Simulation summary

monoclinic ordered YTa0.5Nb0.5Se4 (C2) by DFT (LDA) (remark: doubtful: it includes the strain energy of another functional's geometry) -> alloy formation enthalpy from the C2/c parent compounds YNbSe4 and YTaSe4 -0.171 meV atom⁻¹